First-principles data

Formula & Symmetry & Case & Method & Result \\
\hline
Li$_{2}$MgGeTe$_{4}$ & I$\bar{4}$, #82 & (001) biaxial strain, ε = +2% & DFT-PBEsol & total energy per atom referenced to zero strain 1.502 meV/atom; avg. in-plane stress (+ = tension) 0.379 GPa \\
Rb$_{2}$CsKAg$_{4}$Te$_{4}$ & C2/m, #12 & - & hybrid DFT (HSE06) & mass density 5.006 g cm⁻³; mean nearest-neighbour distance 3.122 angstrom; lattice parameter a 22.66 angstrom; b-axis lattice constant 4.828 angstrom; lattice parameter c 8.372 angstrom; conventional unit-cell parameter β 111.5 ° \\
Pd$_{2}$HfGe$_{2}$ & I4/mmm, #139 & - & PET-OMat-S (machine-learned potential) & frequency of the lowest Γ-point optical mode (negative values denote imaginary frequencies) 60.43 cm^-1 \\
Al$_{7}$P$_{2}$Bi$_{3}$Sb$_{2}$ & R3m, #160 & - & DFT (LDA) & formation energy per atom -0.15 eV per atom \\